## YBeScO4 (yttrium beryllium scandium oxide) [Pnma]
r2SCAN meta-GGA results
formation energy: -3.59 eV per atom

## beta-NaFeO2
PBE+U results
formation energy: -1.80 eV per atom
measured: formation enthalpy = -698.3 kJ/mol (orthorhombic, 298 K)

## Na(ClO4)He4 [F-43m]
PBE0 results
formation energy: -0.29 eV per atom

## K4Ra2SnAs4 (potassium radium tin arsenide) [P63]
r2SCAN+rVV10 results
formation energy: -0.82 eV per atom

## CdZnNCl [Pmm2]
r2SCAN meta-GGA results
formation energy: -0.40 eV per atom

## KCu3Te3 [Fmmm]
r2SCAN+rVV10 results
formation energy: -0.37 eV per atom

## Lu-Fe-Ga compound LuFeGa5 [P4/mmm], nonmagnetic calculation
r2SCAN meta-GGA results
formation energy: -0.32 eV per atom

## PaO2I [C2/m]
r2SCAN+rVV10 results
formation energy: -2.99 eV per atom

## Al2HfSe4 (aluminum hafnium selenide) [P3m1]
r2SCAN meta-GGA results
formation energy: -1.14 eV per atom

## Ni2Al2O5 (nickel aluminum oxide) [C2/m]
r2SCAN meta-GGA results
formation energy: -2.33 eV per atom

## ordered Cs0.2Li0.8Cl [Cmc21]
r2SCAN+rVV10 results
formation energy: -2.10 eV per atom

## Gd-Cu-In compound GdCu4In [F-43m]
DFT (PBE) results
formation energy: -0.27 eV per atom

## SrSnP2Se6 [P21]
r2SCAN meta-GGA results
formation energy: -0.71 eV per atom

## Zr3Ir [Pm-3n]
DFT (PBE) results
formation energy: -0.45 eV per atom

## Fe3GaGe2 [P6/mmm]
DFT (PBE) results
formation energy: -0.19 eV per atom

## CaBeF4 (calcium beryllium fluoride) [I41/amd]
r2SCAN+rVV10 results
formation energy: -3.94 eV per atom

## LiYTe2 (lithium yttrium telluride) [Fd-3m]
r2SCAN meta-GGA results
formation energy: -1.54 eV per atom

## antiperovskite Ba3SnO
r2SCAN+rVV10 results
formation energy: -1.67 eV per atom

## KCa2CuO2Cl3 [Amm2]
r2SCAN meta-GGA results
formation energy: -2.27 eV per atom

## Rb2NaTlF6 (rubidium sodium thallium fluoride) [Fm-3m]
r2SCAN0 results
formation energy: -2.71 eV per atom

## T2-MgAl2C2 [P-3m1]
DFT (PBE) results
formation energy: -0.06 eV per atom

## Cs4FeCr2F12 (cesium iron chromium fluoride) [C2/m]
r2SCAN+U results
formation energy: -3.00 eV per atom

## Rb2AuBr (rubidium gold bromide) [P4/mmm]
r2SCAN meta-GGA results
formation energy: -1.13 eV per atom

## PdSnF8 (palladium tin fluoride) [C2/m]
r2SCAN meta-GGA results
formation energy: -1.94 eV per atom